Simulation summary

Q: What does rev-vdW-DF2 give for an ordered monolayer of the thiol C4H10S (R-SH → RS* + ½ H2, R = butyl) on bare Cu(100) (5.26 molecules per nm², 2 per cell) (remark: not checked against measurements)?
A: The work function of the uncoated surface is 4.82 eV.